Calculated properties

Compound	Space group	System	Theory	Remark	Result
polar orthorhombic (Pca21) HfO$_2$ with 25% Zr on the cation sites, the dopants filling adjacent cation planes in turn, normal to the a axis	-	supercell of Hf$_{24}$Zr$_8$O$_{64}$, σ$_{ij}$ = 0 for all components	r²SCAN+rVV10	-	mean Born charge of zirconium 5.29 e; mean Born charge of hafnium 5.23 e; mean Born charge of oxygen -2.62 e
gaseous bismuth trichloride (BiCl3)	-	Cl atom (bonded to Bi; one of 3 alike), isolated molecule	HSE06 ΔSCF on r²SCAN+rVV10 geometries	its lab check passed, but lacked some of these elements	Cl 2p3/2 XPS binding energy on the vacuum scale with single-line experimental calibration 205.37 eV; ΔBE(Cl 2p3/2) vs. Cl bonded to H in HCl(g) -2.02 eV
Si(110) covered with hydrogen except at the reacting site	-	band of the bend of GeH bonded to Ge and two Si (2 modes per cell) at the reacting site after the step Si2H6(g) → Si2H5* + H* (at two bonded surface atoms (bare Ge and bare Ge)), A$_{cell}$ = 1.3 nm²	rev-vdW-DF2	the product may have lower forms	intensity-weighted band centre (harmonic) 556 cm^-1
gaseous SbCl3(NH3)	-	name: amminetrichloroantimony	ωB97X-D3(BJ)	-	Sb partial atomic charge (Hirshfeld) 0.46 e; least positive chlorine partial atomic charge (Hirshfeld) -0.24 e; most positive Cl net atomic charge by Hirshfeld partitioning -0.19 e; Hirshfeld fragment charge of the coordinated ammonia molecule 0.16 e
molybdenum (Mo)	#229	Al_Mo-C_i pair, cell with 108 lattice sites, defect–defect distance 2.22 Å, 4 bridging host atoms, C 5-fold coordinated to Mo	PBEsol on rescaled r²SCAN geometries	not checked against measurements; the interaction reaches far, so further shells and periodic images may matter	pair binding energy (positive when binding is favorable) -0.309 eV
manganese–tungsten neutral-atom pair in isolation	-	energies in the center-of-mass system, collision at zero impact parameter, lowest state found	scalar-relativistic LDA	not checked against measurements	internuclear separation at closest approach for E = 300 eV 0.835 Å; internuclear separation at closest approach for E = 1000 eV 0.633 Å; internuclear separation at closest approach for E = 3000 eV 0.458 Å
the gas-phase dissociative ionization e⁻ + SnI2 → SnI⁺ + I + 2 e⁻	-	-	B2GP-PLYP-D3(BJ)//ωB97X-D3(BJ)	not checked against measurements	minimum energy thermochemically required for the reaction at 0 K 9.64 eV
a-Si$_3$N$_4$ with 4.3 NH$_2$ sites and 4.3 NH sites per nm² of surface	-	Xe atom (no bond to the surface) of reacted XeF2 (split into Xe (with no bond to the surface) and 2 × F (on Si)), 0.86 nm⁻² coverage	HSE06 ΔSCF on r²SCAN+rVV10 geometries	its lab check passed, but had no case like this; one small patch, and a learned potential made the glass; the surface is metastable, as it has a lower form; other products may be lower	Xe 3d5/2 binding energy (referenced to the vacuum level of the adsorbate-free surface, calibrated to one measured line) 675.08 eV